Calculated properties

formula; functional; energy from the start [eV]
Si: silicon with 3 H added, structure 3f6948; PBEsol; 0.30
HfO2: polar orthorhombic HfO2 with 1 N and 3 H added, and 1 O removed, in charge state −1, structure dd8f58; PBEsol; -0.38